Simulation summary

[r2SCAN on HSE06 geometries] HfO2 (space group Pca21), Ta on Hf's site, charge -2, spin 1/2, about C1 symmetry, nucleus: Ta with 6 O at 2.06 to 2.37 Å, part of the defect and with the most spin (remark: this charge is never the stable one; the electron may be partly the host's own): local spin population from Voronoi analysis = 0.598 electrons
[r2SCAN on HSE06 geometries] 3C-SiC (space group F-43m), Be_Si, 3C polytype, charge -1, spin 1/2, about C3v symmetry, nucleus: C with 3 Si at 1.86 Å, with the most spin: local spin population from Voronoi analysis = 0.561 electrons
[r2SCAN on HSE06 geometries] cubic Y2O3 (space group Ia-3), F on O's site next to F on O's site, charge -1, spin 1/2, about C1 symmetry, nucleus: Y with 6 O at 2.25 to 2.37 Å, 3.65 Å from the atom with the most spin: local spin population from Voronoi analysis = 0.128 electrons
[hybrid DFT (HSE06)] diamond cubic Si, Sn_Si–Se_Si pair, charge +1, spin 1/2, about C3v symmetry, nucleus: Si with 4 Si at 2.35 to 2.36 Å, 8.15 Å from the atom with the most spin, mean of 3 alike (remark: probably depends on the cell's size): local spin population from Voronoi analysis = 0.003 electrons, spin-up minus spin-down s occupation in the atom's PAW sphere = 0.001 electrons, integrated p spin density inside the atomic PAW sphere = 0.001 electrons
[hybrid DFT (HSE06)] diamond-cubic Ge (space group Fd-3m), V_Ge–Bi_Ge pair, at the measured lattice, charge 0, spin 1/2, about Cs symmetry, nucleus: Bi with 3 Ge at 2.76 to 2.77 Å, part of the defect, 3.28 Å from the atom with the most spin (remark: probably depends on the cell's size; sensitive to the k-mesh): local spin population from Voronoi analysis = -0.002 electrons, integrated p spin density inside the atomic PAW sphere = -0.013 electrons, integrated d spin density inside the atomic PAW sphere = 0.006 electrons
[r2SCAN on HSE06 geometries] hexagonal GaN, F_N–Al_Ga pair, charge +1, spin 1/2, about Cs symmetry, nucleus: Ga with 4 N at 1.94 to 1.95 Å, 3.13 Å from the atom with the most spin, mean of 2 alike (remark: this charge is never the stable one): local spin population from Voronoi analysis = 0.008 electrons
[r2SCAN on HSE06 geometries] hexagonal La₂O₃, Ni_La, charge 0, spin 3/2, about C3v symmetry, nucleus: La with 7 O at 2.36 to 2.77 Å, 3.93 Å from the atom with the most spin, mean of 6 alike: local spin population from Voronoi analysis = 0.006 electrons
[DD-PBE0 on HSE06 geometries] zinc-blende GaP (space group F-43m), Hᵢ–Zn_Ga pair, charge -1, spin 1/2, about Cs symmetry, nucleus: Ga with 4 P at 2.36 Å, 3.89 Å from the atom with the most spin (remark: this charge is never the stable one): local spin population from Voronoi analysis = 0.020 electrons
[DD-PBE0 on HSE06 geometries] ordered Hf₀.₅Zr₀.₅O₂ (space group Pc), V_O–W_Hf pair, polar orthorhombic phase, Hf and Zr in alternate (001) planes, charge -1, spin 1/2, on the O site with 1 Hf and 2 Zr at a mean 2.11 Å, about C1 symmetry, nucleus: Zr with 6 O at 2.15 to 2.40 Å and 1 W at 2.81 Å, 2.81 Å from the atom with the most spin (remark: this charge is never the stable one; the ground state is unsure): local spin population from Voronoi analysis = -0.033 electrons
[hybrid DFT (HSE06)] monoclinic ZrO₂ (space group P2₁/c), Ni_Zr, charge 0, spin 1, about C1 symmetry, nucleus: Ni with 6 O at 1.86 to 2.18 Å, part of the defect and with the most spin (remark: a lower, rearranged state exists): local spin population from Voronoi analysis = 1.025 electrons, spin-up minus spin-down s occupation in the atom's PAW sphere = 0.008 electrons, integrated p spin density inside the atomic PAW sphere = 0.002 electrons, integrated d spin density inside the atomic PAW sphere = 1.005 electrons
[hybrid DFT (HSE06)] rutile SnO₂ (space group P4₂/mnm), Os_Sn, charge +3, spin 1/2, about D2h symmetry, nucleus: Sn with 6 O at 2.03 to 2.23 Å, 3.8 Å from the atom with the most spin, mean of 4 alike: local spin population from Voronoi analysis = 0.002 electrons, integrated p spin density inside the atomic PAW sphere = 0.001 electrons, integrated d spin density inside the atomic PAW sphere = 0.002 electrons
[r2SCAN on HSE06 geometries] hafnon (HfSiO₄), V_Hf–Ti_Hf pair, charge -1, spin 1/2, about C1 symmetry, nucleus: Si with 4 O at 1.63 Å, 3.41 Å from the atom with the most spin (remark: this charge is never the stable one): local spin population from Voronoi analysis = -0.001 electrons
[PBEsol on HSE06 geometries] wurtzite AlN (space group P6₃mc), Si_Al–Hf_Al pair, charge -1, spin 1/2, about Cs symmetry, nucleus: Hf with 5 N at 2.00 to 2.93 Å and 1 Si at 2.58 Å, part of the defect and with the most spin: local spin population from Voronoi analysis = 0.338 electrons
[r2SCAN on HSE06 geometries] α-quartz SiO2 (space group P3221), Ge on Si's site next to interstitial Cu, charge +2, spin 1/2, about C1 symmetry, nucleus: O with 2 Si at 1.65 to 1.67 Å and 1 Cu at 2.24 Å, 2.24 Å from the atom with the most spin: local spin population from Voronoi analysis = 0.044 electrons
[DD-PBE0 on HSE06 geometries] zinc-blende Si₀.₅Ge₀.₅, Zn_Si, an ordered alloy, charge 0, spin 1, about C3v symmetry, nucleus: Si with 4 Ge at 2.39 to 2.41 Å, 4.68 Å from the atom with the most spin, mean of 3 alike (remark: probably depends on the cell's size): local spin population from Voronoi analysis = 0.017 electrons
[PBEsol on HSE06 geometries] zinc-blende GaAs (space group F-43m), Be_Ga–As_Ga pair, charge 0, spin 1/2, about Cs symmetry, nucleus: Ga with 4 As at 2.45 to 2.46 Å, 6.13 Å from the atom with the most spin: local spin population from Voronoi analysis = 0.008 electrons